Simulation summary

* interstitial hydrogen near the Si(001)/SiO2 interface (model 2), 7.3 Å into Si from interface 1, 2 Si bonds at q = +1, 1 Si bonds at q = -1: HSE06 (remark: one site in one model; its depth differs with its charge; this method missed its lab check; includes rebonding) mass-weighted displacement ΔQ between charge states +1 and -1 4.7 amu^½ Å
* one Re atom on a free-standing pristine TiS2 monolayer with the octahedral 1T structure, in its adsorbed configuration: r2SCAN+rVV10 q_Bader(Re) 0.56 e, local magnetic moment on the Re atom from Hirshfeld partitioning 0.44 μ_B, total spin moment M_tot 0.98 μ_B, shortest Re-S distance 2.22 angstrom, shortest Re-Ti distance 2.72 angstrom